MgZr2Ti [P4/mmm] / SOGGA / density of states within about 0.2 eV of the Fermi level: 0.947 states/eV per atom
BaMgAuZn [R3m], (11-20) surface, 4.7-Å-thick slab / r2SCAN / density of states within about 0.2 eV of the Fermi level: 0.623 states/eV per atom
BaAuGe, (11-20)-oriented film, approximately 9 Å thick, indexed in the ordered unit cell, with Ca on the outermost Ba sites / TM / density of states within about 0.2 eV of the Fermi level: 0.833 states/eV per atom
Ba3Al2Sn2 [Immm], (100) surface, 11.4-Å-thick slab / r2SCAN+SOC / density of states within about 0.2 eV of the Fermi level: 0.823 states/eV per atom